First-principles data

According to r2SCAN+rVV10, K2C6O4Br2·2H2O in P21/c has a hydrostatic pressure coefficient of the energy gap of -81.4 meV/GPa, a calculated volume deformation potential of the band gap a_V of 1.75 eV, a calculated direct band gap deformation potential ∂E_g,dir/∂ln V of 1.73 eV and a bulk modulus B of 21.5 GPa.

At the r²SCAN level, TlRhF4 in C2/c shows a hydrostatic pressure coefficient of the energy gap of 26.5 meV/GPa, a calculated volume deformation potential of the band gap a_V of -1.29 eV, a calculated direct band gap deformation potential ∂E_g,dir/∂ln V of -2.33 eV and a bulk modulus B of 48.9 GPa.

According to r²SCAN, Sr(IO3)2 in P-1, #2 has a hydrostatic pressure coefficient of the energy gap of -65.2 meV/GPa, a calculated volume deformation potential of the band gap a_V of 2.45 eV, a calculated direct band gap deformation potential ∂E_g,dir/∂ln V of 2.18 eV and a bulk modulus B of 37.6 GPa.

At the r2SCAN+U level, Nb4VO12 in P1, #1 shows a hydrostatic pressure coefficient of the energy gap of -15.1 meV/GPa, a calculated volume deformation potential of the band gap a_V of 1.34 eV, a d ln M/d ln V of 0.28 and a bulk modulus B of 88.2 GPa.

At the r²SCAN level, Dy2MoO6 in C2/c, #15 (remark: 4f levels left out) shows a hydrostatic pressure coefficient of the energy gap of -20.6 meV/GPa, a calculated volume deformation potential of the band gap a_V of 2.67 eV, a calculated direct band gap deformation potential ∂E_g,dir/∂ln V of 2.74 eV and a bulk modulus B of 130 GPa.

According to r²SCAN, MnInAlS4 in Imma has a hydrostatic pressure coefficient of the energy gap of -31.0 meV/GPa, a calculated volume deformation potential of the band gap a_V of 2.60 eV, a calculated direct band gap deformation potential ∂E_g,dir/∂ln V of 2.60 eV, a d ln M/d ln V of 0.13 and a bulk modulus B of 83.9 GPa.

At the r2SCAN+rVV10 level, Tl2ScSbTe4 in P2/m shows a hydrostatic pressure coefficient of the energy gap of -99.7 meV/GPa, a calculated volume deformation potential of the band gap a_V of 3.77 eV, a calculated direct band gap deformation potential ∂E_g,dir/∂ln V of 3.79 eV and a bulk modulus B of 37.8 GPa.

At the r2SCAN+rVV10 level, C14H12ClCoN11 in P2_1, #4 shows a hydrostatic pressure coefficient of the energy gap of -16.8 meV/GPa, a calculated volume deformation potential of the band gap a_V of 0.23 eV, a calculated direct band gap deformation potential ∂E_g,dir/∂ln V of 0.28 eV, a d ln M/d ln V of -0.02 and a bulk modulus B of 13.6 GPa.

At the r2SCAN+rVV10 level, C12H20N12Na2NiO18 in P-1, #2 shows a hydrostatic pressure coefficient of the energy gap of 59.2 meV/GPa, a calculated volume deformation potential of the band gap a_V of -1.65 eV, a calculated direct band gap deformation potential ∂E_g,dir/∂ln V of -1.67 eV and a bulk modulus B of 27.8 GPa.

According to r2SCAN+rVV10, Sr2HfSe4 in Pbam, #55 has a hydrostatic pressure coefficient of the energy gap of -47.3 meV/GPa, a calculated volume deformation potential of the band gap a_V of 2.40 eV, a calculated direct band gap deformation potential ∂E_g,dir/∂ln V of 2.40 eV and a bulk modulus B of 50.6 GPa.

According to r²SCAN, Ca3O2(AsO4) in Cmc2_1, #36 has a hydrostatic pressure coefficient of the energy gap of -8.1 meV/GPa, a calculated volume deformation potential of the band gap a_V of 0.59 eV, a calculated direct band gap deformation potential ∂E_g,dir/∂ln V of 0.49 eV, a d ln M/d ln V of 0.25 and a bulk modulus B of 73.4 GPa.

At the r²SCAN level, Nd3OsO7 in Cmcm, #63 (remark: 4f levels left out; 4f moments left out) shows a hydrostatic pressure coefficient of the energy gap of -13.7 meV/GPa, a calculated volume deformation potential of the band gap a_V of 1.84 eV, a calculated direct band gap deformation potential ∂E_g,dir/∂ln V of 1.67 eV, a d ln M/d ln V of 0.00 and a bulk modulus B of 134 GPa.

At the r2SCAN+U level, MnIn2CrO6 in P1, #1 shows a hydrostatic pressure coefficient of the energy gap of -5.4 meV/GPa, a calculated volume deformation potential of the band gap a_V of 0.94 eV, a calculated direct band gap deformation potential ∂E_g,dir/∂ln V of -0.20 eV, a d ln M/d ln V of 0.31 and a bulk modulus B of 174 GPa.

According to r2SCAN+rVV10, HIO3 in P2_12_12_1, #19 has a hydrostatic pressure coefficient of the energy gap of -66.2 meV/GPa, a calculated volume deformation potential of the band gap a_V of 1.88 eV, a calculated direct band gap deformation potential ∂E_g,dir/∂ln V of 1.53 eV and a bulk modulus B of 28.4 GPa.

According to r²SCAN, Li2WO4 in R-3 has a hydrostatic pressure coefficient of the energy gap of -10.6 meV/GPa, a calculated volume deformation potential of the band gap a_V of 0.49 eV, a calculated direct band gap deformation potential ∂E_g,dir/∂ln V of 0.48 eV and a bulk modulus B of 46.5 GPa.

At the r²SCAN level, AgPdAsO6 in P-31c, #163 shows a hydrostatic pressure coefficient of the energy gap of 9.5 meV/GPa, a calculated volume deformation potential of the band gap a_V of -1.25 eV, a calculated direct band gap deformation potential ∂E_g,dir/∂ln V of -1.08 eV, a d ln M/d ln V of -1.00 and a bulk modulus B of 131 GPa.